## La2NiPdCu in P21/m
r²SCAN results
absolute value of the nuclear quadrupole coupling constant of palladium: 193 MHz
highest NQR transition frequency for Pd: 55.2 MHz
main component Vzz of the EFG tensor at Cu: -1.11 ×10²¹ V/m²
quadrupole asymmetry parameter for copper: 0.99
absolute value of the nuclear quadrupole coupling constant of copper: 5.91 MHz
highest NQR transition frequency for Cu: 3.41 MHz

## CaMg30TiO32 in P4/mmm, #123
r²SCAN+U results
absolute value of the nuclear quadrupole coupling constant of titanium: 37.3 MHz
highest NQR transition frequency for Ti: 7.99 MHz

## CaMg6ZnO8 in P4/mmm, #123
r²SCAN results
absolute value of the nuclear quadrupole coupling constant of zinc: 0.551 MHz
highest NQR transition frequency for Zn: 0.165 MHz

## Sc2Zr2CBi2 in I4/mmm, #139
r²SCAN results
absolute value of the nuclear quadrupole coupling constant of bismuth: 95.3 MHz
highest NQR transition frequency for Bi: 15.9 MHz

## Tm3Ni6Ga2 in Im-3m, #229
r²SCAN results
absolute value of the nuclear quadrupole coupling constant of gallium: 22.8 MHz
highest NQR transition frequency for Ga: 11.4 MHz

## Ca2LaCBi in P4/mmm, #123
r²SCAN+rVV10 results
absolute value of the nuclear quadrupole coupling constant of bismuth: 18.1 MHz
highest NQR transition frequency for Bi: 3.02 MHz

## LiHfF5 in C2/c, #15
r²SCAN results
absolute value of the nuclear quadrupole coupling constant of hafnium: 2820 MHz
highest NQR transition frequency for Hf: 604 MHz

## SrCa2ScSe4 in P2/m, #10
r²SCAN+rVV10 results
absolute value of the nuclear quadrupole coupling constant of scandium: 1.69 MHz
highest NQR transition frequency for Sc: 0.355 MHz

## K2Ti2Se5 in C2/c, #15
r²SCAN+rVV10 results
absolute value of the nuclear quadrupole coupling constant of titanium: 11.9 MHz
highest NQR transition frequency for Ti: 2.50 MHz

## SrMnF6 in R-3m
r²SCAN+U results
absolute value of the nuclear quadrupole coupling constant of manganese: 4.07 MHz
highest NQR transition frequency for Mn: 1.22 MHz
main component Vzz of the EFG tensor at F: 13.4 ×10²¹ V/m²
quadrupole asymmetry parameter for fluorine: 0.34

## InUBr6 in R-3, #148
r²SCAN+U results
absolute value of the nuclear quadrupole coupling constant of bromine: 105 MHz
highest NQR transition frequency for Br: 53.8 MHz

## PdAuZn in I4mm, #107
r²SCAN results
absolute value of the nuclear quadrupole coupling constant of zinc: 1.50 MHz
highest NQR transition frequency for Zn: 0.450 MHz